| Crystal | System | Functional | Remark | min E<sub>seg</sub> vs. substitutional solute in bulk Ir (E<sub>seg</sub> < 0: segregation favored) [eV] |
|---|---|---|---|---|
| Co at the fcc Ir Σ9 (114)[1-10] symmetric tilt GB | 1 solute atom per 1.25 nm² | RPBE | the same calculation in r2SCAN missed its lab check | -0.26 |